Computed values

Task: estimate the r²SCAN result for Mo2IrPt [Pmm2].
Answer: real dielectric function ε_1(633 nm) 15 and ε″(633 nm) 30

Task: estimate the r²SCAN result for Sc4IrCu2Ga [R-3m].
Answer: real dielectric function ε_1(633 nm) 0.46 and ε″(633 nm) 13

Task: estimate the r²SCAN result for Sr2MgNi4Sn3 [#115].
Answer: real dielectric function ε_1(633 nm) -4.9 and ε″(633 nm) 11

Q: What does r²SCAN give for AgO [#131]?
A: The real dielectric function ε_1(633 nm) is 3.7 and the ε″(633 nm) is 0.46.

Task: estimate the r²SCAN result for Sr2Rh4GaSn3 [P-4m2].
Answer: real dielectric function ε_1(633 nm) -5.9 and ε″(633 nm) 14

Q: What does r²SCAN give for Sc2NiPd [#225]?
A: The real dielectric function ε_1(633 nm) is -3.0 and the ε″(633 nm) is 8.1.

Task: estimate the r²SCAN result for Pd2Pt6Ga [#136].
Answer: real dielectric function ε_1(633 nm) -16 and ε″(633 nm) 20

Q: What does r²SCAN give for ScTaPt4 [#12]?
A: The real dielectric function ε_1(633 nm) is 5.3 and the ε″(633 nm) is 16.

Task: estimate the r²SCAN result for V2MoFe [#123].
Answer: real dielectric function ε_1(633 nm) 7.9 and ε″(633 nm) 33

Q: What does r²SCAN give for Y4GeAsS2 [#10]?
A: The real dielectric function ε_1(633 nm) is 5.6 and the ε″(633 nm) is 7.6.

Task: estimate the r²SCAN result for RhAgIn2 [#123].
Answer: real dielectric function ε_1(633 nm) -5.2 and ε″(633 nm) 16

Task: estimate the r²SCAN result for SrMg2Au4Al [#166].
Answer: real dielectric function ε_1(633 nm) -7.2 and ε″(633 nm) 23

Task: estimate the r²SCAN+rVV10 result for Y6Bi5Se [#12].
Answer: real dielectric function ε_1(633 nm) 11 and ε″(633 nm) 12

Q: What does r²SCAN give for LaIrSbO [#129]?
A: The real dielectric function ε_1(633 nm) is 12 and the ε″(633 nm) is 11.

Q: What does r²SCAN give for MnAl [I41/amd]?
A: The real dielectric function ε_1(633 nm) is -3.0 and the ε″(633 nm) is 18.

Q: What does r²SCAN give for Ni8Sn2Sb [Immm]?
A: The real dielectric function ε_1(633 nm) is -8.2 and the ε″(633 nm) is 16.